Simulation summary

interstitial H atom in the vicinity of the a-HfO$_2$/a-In$_2$O$_3$ interface (0.5 Å into the amorphous HfO2 from interface 2, bonded to 1 O at charge +1, bonded to 2 In at charge -1) was studied in HSE06 (remark: one site in one model; shallow levels aren't counted; its depth differs with its charge), where its q for E$_{VBM}$ ≤ E$_F$ ≤ E$_{CBM}$ in a-In$_2$O$_3$ equals 1 e.